First-principles data

HSE06 predicts that a (110) film of Ta3Cr (about 9 Å thick, with Mo for the outermost Cr) has a work function φ of 4.89 eV. SevenNet-0 (machine-learned potential) gives a neutral vacancy on the Ru sublattice (VRu) (site 1 of 2) in Y$_5$Ru$_2$Au [Fmmm, No. 69] (32-atom supercell, referenced to the pure elements) a formation energy E$_f$ of 0.85 eV.